Calculated properties

HSE06 on r2SCAN+rVV10 geometries run on tetragonal (P42/nmc) Hf0.5Zr0.5O2 with La on 6.25% of the cation sites and Ta on 6.25% of the cation sites, clamped to the polar phase's (001) plane at +2% biaxial strain, in its own lowest orientation, one quasi-random Hf14Zr14La2Ta2O64 cell (remark: the same calculation in r2SCAN+rVV10 missed its lab check; the tetragonal cell is distorted, and is tetragonal only on average) finished: ΔE vs. polar Pca21 film = -46.5 meV per formula unit
r²SCAN run on Gd-doped m-HfO2 (P21/c), 6.25 cat% Gd, with 1.56% compensating O vacancies, clamped to the polar phase's (111) plane at +1% biaxial strain, in its own lowest orientation, one quasi-random Hf30Gd2O63 cell (remark: not checked against measurements; the monoclinic phase is strongly distorted) finished: ΔE vs. polar Pca21 film = 30.3 meV per formula unit
r²SCAN run on Al-doped, O-deficient tetragonal HfO2 (P42/nmc) with Al on 12.5% of cation sites and compensating vacancies on 3.12% of O sites, clamped to the polar phase's (111) plane at -2% biaxial strain, in its own lowest orientation, one quasi-random Hf28Al4O62 cell (remark: the same calculation in r2SCAN+rVV10 missed its lab check; a more distorted form of the stress-free polar phase is lower; the tetragonal cell is distorted, and is tetragonal only on average) finished: ΔE vs. polar Pca21 film = -70.8 meV per formula unit
LDA run on antipolar Pbca phase of Hf0.5Zr0.5O2 with uncompensated oxygen vacancies at 3.12% of the oxygen sites, clamped to the polar phase's (001) plane at -2% biaxial strain, in its own lowest orientation, one quasi-random Hf16Zr16O62 cell (remark: not checked against measurements) finished: ΔE vs. polar Pca21 film = -44.7 meV per formula unit
r²SCAN run on oxygen-deficient tetragonal HfO2 (P42/nmc), 3.12% of O sites vacant with no charge compensation, clamped to the polar phase's (111) plane at 0% biaxial strain, in its own lowest orientation, Hf32O62 cell (remark: the same calculation in r2SCAN+rVV10 missed its lab check; the tetragonal cell has distorted in this method) finished: ΔE vs. polar Pca21 film = 72.5 meV per formula unit
HSE06 on r2SCAN+rVV10 geometries run on HfO2 in the tetragonal P42/nmc phase with 6.25% aluminum and 6.25% tantalum substitution on the cation sublattice, clamped to the polar phase's (001) plane at -2% biaxial strain, in its own lowest orientation, one quasi-random Hf28Al2Ta2O64 cell (remark: the same calculation in r2SCAN+rVV10 missed its lab check; the tetragonal cell is distorted, and is tetragonal only on average) finished: ΔE vs. polar Pca21 film = 5.4 meV per formula unit
r2SCAN+rVV10 run on polar Pca2₁ phase of ZrO2 with 12.5 cat.% Gd and compensating vacancies on 3.12% of O sites, clamped to the polar phase's (001) plane at +2% biaxial strain, in its own lowest orientation, one quasi-random Zr28Gd4O62 cell (remark: not checked against measurements; a more distorted form of the stress-free polar phase is lower) finished: ΔE vs. polar Pca21 film = -16.8 meV per formula unit
LDA run on ZrO2 (Pca2₁), clamped to the polar phase's (101) plane at -3% biaxial strain, in its own lowest orientation (remark: not checked against measurements) finished: ΔE vs. polar Pca21 film = 0.0 meV per formula unit
r2SCAN+rVV10 run on antipolar orthorhombic (Pbca) Hf0.5Zr0.5O2 with Ba on 6.25% of the cation sites and compensating vacancies on 3.12% of the O sites, clamped to the polar phase's (111) plane at -2% biaxial strain, in its own lowest orientation, one quasi-random Hf15Zr15Ba2O62 cell (remark: not checked against measurements) finished: ΔE vs. polar Pca21 film = -38.3 meV per formula unit
r²SCAN run on Er-doped m-ZrO2 (P21/c), 6.25 cat% Er, with 1.56% compensating O vacancies, clamped to the polar phase's (001) plane at 0% biaxial strain, in its own lowest orientation, one quasi-random Zr30Er2O63 cell (remark: not checked against measurements) finished: ΔE vs. polar Pca21 film = -34.0 meV per formula unit
r²SCAN run on Sr-doped m-HfO2 (P21/c), 6.25 cat% Sr, with 3.12% compensating O vacancies, clamped to the polar phase's (111) plane at +2% biaxial strain, in its own lowest orientation, one quasi-random Hf30Sr2O62 cell (remark: not checked against measurements; the polar phase is strongly distorted) finished: ΔE vs. polar Pca21 film = 15.6 meV per formula unit
r2SCAN+rVV10 run on Ca-doped m-Hf0.5Zr0.5O2 (P21/c), 6.25 cat% Ca, with 3.12% compensating O vacancies, clamped to the polar phase's (001) plane at +2% biaxial strain, in its own lowest orientation, one quasi-random Hf15Zr15Ca2O62 cell (remark: not checked against measurements) finished: ΔE vs. polar Pca21 film = -53.4 meV per formula unit
HSE06 on r2SCAN+rVV10 geometries run on antipolar orthorhombic (Pbca) HfO2 with La on 12.5% of the cation sites and compensating vacancies on 3.12% of the O sites, clamped to the polar phase's (001) plane at -2% biaxial strain, in its own lowest orientation, one quasi-random Hf28La4O62 cell (remark: not checked against measurements; the polar phase is strongly distorted) finished: ΔE vs. polar Pca21 film = -34.8 meV per formula unit
LDA run on Ga-doped, O-deficient tetragonal ZrO2 (P42/nmc) with Ga on 6.25% of cation sites and compensating vacancies on 1.56% of O sites, clamped to the polar phase's (001) plane at +1% biaxial strain, in its own lowest orientation, one quasi-random Zr30Ga2O63 cell (remark: the same calculation in r2SCAN+rVV10 missed its lab check) finished: ΔE vs. polar Pca21 film = -1.8 meV per formula unit
r²SCAN run on monoclinic P21/c ZrO2 with uncompensated V_O on 1.56% of the O sites, clamped to the polar phase's (111) plane at 0% biaxial strain, in its own lowest orientation, Zr32O63 cell (remark: not checked against measurements; the monoclinic phase is strongly distorted) finished: ΔE vs. polar Pca21 film = 32.2 meV per formula unit
LDA run on antipolar orthorhombic (Pbca) HfO2 doped with 12.5 cat.% Ce, clamped to the polar phase's (001) plane at -2% biaxial strain, in its own lowest orientation, one quasi-random Hf28Ce4O64 cell (remark: not checked against measurements) finished: ΔE vs. polar Pca21 film = -37.4 meV per formula unit